DFT results

Ni12Al2BiSb in Fmm2, #42 | PBEsol | average distance from Sb to its 12 nearest neighbors: 2.577 Å